Simulation summary

Calculations on Ba2O6SnTa [P4/mmm, No. 123] (-0.75% strain applied along the [110] axis) with HSE06 hybrid DFT yield a theoretical band gap of 0.0 eV.